At the scalar-relativistic MP2 level, an isolated neutral K–Rb atom pair (lowest electronic state found, relative to the separated-atom limit) (remark: not checked against measurements) shows an E<sub>int</sub> at R = 0.4 Å of 2527.1 eV, an E<sub>int</sub> at R = 0.45 Å of 1793.3 eV, an E<sub>int</sub> at R = 0.5 Å of 1303.9 eV, an E<sub>int</sub> at R = 0.6 Å of 751.8 eV, an E<sub>int</sub> at R = 0.7 Å of 474.6 eV and an E<sub>int</sub> at R = 0.8 Å of 314.7 eV. According to scalar-relativistic LDA, an isolated neutral Li–N atom pair (lowest electronic state found, relative to the separated-atom limit) (remark: not checked against measurements) has an E<sub>int</sub> at R = 1.2 Å of 1.250 eV, an E<sub>int</sub> at R = 1.3 Å of -0.250 eV, an E<sub>int</sub> at R = 1.4 Å of -1.154 eV and an E<sub>int</sub> at R = 1.5 Å of -1.658 eV. At the scalar-relativistic LDA level, an isolated neutral Na–S atom pair (lowest electronic state found, relative to the separated-atom limit) (remark: not checked against measurements) shows an E<sub>int</sub> at R = 1.5 Å of 5.069 eV, an E<sub>int</sub> at R = 1.6 Å of 2.656 eV, an E<sub>int</sub> at R = 1.8 Å of -0.334 eV, an E<sub>int</sub> at R = 2 Å of -1.889 eV and an E<sub>int</sub> at R = 2.2 Å of -2.701 eV. At the scalar-relativistic LDA level, an isolated pair of neutral Ga and In atoms (lowest electronic state found, relative to the separate atoms) (remark: not checked against measurements) shows an E<sub>int</sub> at R = 0.7 Å of 702.3 eV, an E<sub>int</sub> at R = 0.8 Å of 432.5 eV, an E<sub>int</sub> at R = 0.9 Å of 272.4 eV, an E<sub>int</sub> at R = 1 Å of 169.5 eV, an E<sub>int</sub> at R = 1.1 Å of 105.1 eV and an E<sub>int</sub> at R = 1.2 Å of 65.66 eV. According to scalar-relativistic PBE0, an isolated neutral N–Y atom pair (lowest electronic state found, relative to the separated-atom limit) (remark: not checked against measurements) has an E<sub>int</sub> at R = 0.15 Å of 9084.4 eV, an E<sub>int</sub> at R = 0.2 Å of 5302.3 eV, an E<sub>int</sub> at R = 0.25 Å of 3426.1 eV, an E<sub>int</sub> at R = 0.3 Å of 2274.4 eV, an E<sub>int</sub> at R = 0.35 Å of 1553.5 eV and an E<sub>int</sub> at R = 0.4 Å of 1093.6 eV. According to scalar-relativistic PBE0, an isolated pair of neutral He and Re atoms (lowest electronic state found, relative to the separate atoms) (remark: not checked against measurements; lacks spin-orbit coupling, which matters here) has an E<sub>int</sub> at R = 3.25 Å of 0.034 eV. At the scalar-relativistic MP2 level, an isolated neutral Rh–Ir atom pair (lowest electronic state found, relative to the separated-atom limit) (remark: not checked against measurements) shows an E<sub>int</sub> at R = 0.4 Å of 7812.0 eV and an E<sub>int</sub> at R = 1 Å of 245.0 eV. According to scalar-relativistic CCSD(T), an isolated neutral Li–Cd atom pair (lowest electronic state found, relative to the separated-atom limit) (remark: not checked against measurements) has an E<sub>int</sub> at R = 2.4 Å of 0.182 eV and an E<sub>int</sub> at R = 2.6 Å of 0.006 eV. According to scalar-relativistic ωB97M-V, an isolated pair of neutral Na and Hf atoms (lowest electronic state found, relative to the separate atoms) (remark: not checked against measurements) has an E<sub>int</sub> at R = 0.6 Å of 626.9 eV, an E<sub>int</sub> at R = 0.7 Å of 358.7 eV and an E<sub>int</sub> at R = 0.8 Å of 217.7 eV. At the scalar-relativistic CCSD(T) level, an isolated neutral N–Sc atom pair (lowest electronic state found, relative to the separated-atom limit) (remark: not checked against measurements) shows an E<sub>int</sub> at R = 0.1 Å of 10776.5 eV, an E<sub>int</sub> at R = 0.125 Å of 7562.5 eV, an E<sub>int</sub> at R = 0.15 Å of 5572.8 eV, an E<sub>int</sub> at R = 0.2 Å of 3276.8 eV, an E<sub>int</sub> at R = 0.25 Å of 2054.0 eV and an E<sub>int</sub> at R = 0.3 Å of 1358.3 eV. According to scalar-relativistic ωB97M-V, an isolated neutral N–Mo atom pair (lowest electronic state found, relative to the separated-atom limit) (remark: not checked against measurements) has an E<sub>int</sub> at R = 0.15 Å of 9686.5 eV, an E<sub>int</sub> at R = 0.2 Å of 5702.0 eV, an E<sub>int</sub> at R = 0.25 Å of 3625.2 eV, an E<sub>int</sub> at R = 0.3 Å of 2381.3 eV, an E<sub>int</sub> at R = 0.35 Å of 1617.8 eV and an E<sub>int</sub> at R = 0.4 Å of 1136.6 eV. At the scalar-relativistic ωB97M-V level, an isolated pair of neutral Mg and Pd atoms (lowest electronic state found, relative to the separate atoms) (remark: not checked against measurements) shows an E<sub>int</sub> at R = 0.5 Å of 1064.3 eV, an E<sub>int</sub> at R = 0.6 Å of 604.1 eV, an E<sub>int</sub> at R = 0.7 Å of 363.5 eV, an E<sub>int</sub> at R = 0.8 Å of 228.3 eV, an E<sub>int</sub> at R = 0.9 Å of 146.6 eV and an E<sub>int</sub> at R = 1 Å of 94.32 eV. According to scalar-relativistic Hartree-Fock, an isolated neutral Cu–Ba atom pair (lowest electronic state found, relative to the separated-atom limit) (remark: not checked against measurements) has an E<sub>int</sub> at R = 1.3 Å of 44.42 eV, an E<sub>int</sub> at R = 1.4 Å of 29.77 eV, an E<sub>int</sub> at R = 1.5 Å of 20.24 eV, an E<sub>int</sub> at R = 1.6 Å of 14.01 eV, an E<sub>int</sub> at R = 1.8 Å of 7.182 eV and an E<sub>int</sub> at R = 2 Å of 4.051 eV. According to scalar-relativistic CCSD(T), an isolated neutral V–Cu atom pair (lowest electronic state found, relative to the separated-atom limit) (remark: not checked against measurements) has an E<sub>int</sub> at R = 1.5 Å of 6.462 eV, an E<sub>int</sub> at R = 1.6 Å of 3.851 eV, an E<sub>int</sub> at R = 1.8 Å of 0.769 eV and an E<sub>int</sub> at R = 2 Å of -0.723 eV. According to scalar-relativistic LDA, an isolated neutral Fe–Os atom pair (lowest electronic state found, relative to the separated-atom limit) (remark: not checked against measurements) has an E<sub>int</sub> at R = 0.3 Å of 10767.0 eV, an E<sub>int</sub> at R = 0.35 Å of 7121.6 eV, an E<sub>int</sub> at R = 0.4 Å of 4810.4 eV, an E<sub>int</sub> at R = 0.45 Å of 3353.2 eV, an E<sub>int</sub> at R = 0.5 Å of 2403.3 eV and an E<sub>int</sub> at R = 0.6 Å of 1292.4 eV. According to scalar-relativistic CCSD(T), an isolated neutral Cu–Br atom pair (lowest electronic state found, relative to the separated-atom limit) (remark: not checked against measurements) has an E<sub>int</sub> at R = 0.25 Å of 10337.4 eV, an E<sub>int</sub> at R = 0.8 Å of 294.5 eV, an E<sub>int</sub> at R = 0.9 Å of 168.5 eV, an E<sub>int</sub> at R = 1 Å of 99.78 eV, an E<sub>int</sub> at R = 1.1 Å of 60.47 eV and an E<sub>int</sub> at R = 1.2 Å of 36.79 eV.